Calculated properties

Crystal, Symmetry, Functional, Theoretical smallest direct gap [eV]
TiSn3SSe7, "P3m1, No. 156", HISS, 1.393